Calculated properties

rhombohedral Sb [R-3m] (-2.4% biaxial strain in the (0001) plane) was studied in PBE (remark: doubtful: the k-mesh, or the interpolation on it, may be too coarse), where its electronic DOS in a window of about ±0.2 eV centered on the Fermi energy equals 0.184 states/eV per atom.
monoclinic Re2N3F3 [C2] (uniaxial [001] strain of +1.5%) was studied in rev-vdW-DF2 (remark: doubtful), where its electronic DOS in a window of about ±0.2 eV centered on the Fermi energy equals 0.126 states/eV per atom.
trigonal Y2NbTe2S [P-3m1] (at the lattice parameters of Y2SbTe2S) was studied in LDA, where its electronic DOS in a window of about ±0.2 eV centered on the Fermi energy equals 0.926 states/eV per atom.
Within WC, monoclinic Ti3AlN4 [C2/m] is found to have an electronic DOS in a window of about ±0.2 eV centered on the Fermi energy of 0.394 states/eV per atom.
hexagonal CuZn4As3 [P-6m2] was studied in vdW-DF-cx, where its electronic DOS in a window of about ±0.2 eV centered on the Fermi energy equals 0.294 states/eV per atom.
cubic AuInPtSn [F-43m] was studied in LDA, where its electronic DOS in a window of about ±0.2 eV centered on the Fermi energy equals 0.509 states/eV per atom and its average electron speed at the Fermi level equals 8.567 10⁵ m/s.
Within LDA, orthorhombic Cu6AlGe [Pmm2] is found to have an electronic DOS in a window of about ±0.2 eV centered on the Fermi energy of 0.275 states/eV per atom.
As measured, HfB2 (P6/mmm) has a shear modulus of 223 GPa (ceramic) and a Young's modulus of 480 GPa (hexagonal). AlB2-type HfB2 [P6/mmm] was studied in PBEsol, where its electronic DOS in a window of about ±0.2 eV centered on the Fermi energy equals 0.098 states/eV per atom, its polycrystalline shear modulus in the Voigt-Reuss-Hill approximation equals 257.5 GPa, its Young's modulus (Voigt–Reuss–Hill average) equals 584.0 GPa, its c11 equals 626.8 GPa, its c12 equals 67.28 GPa and its c13 equals 133.6 GPa.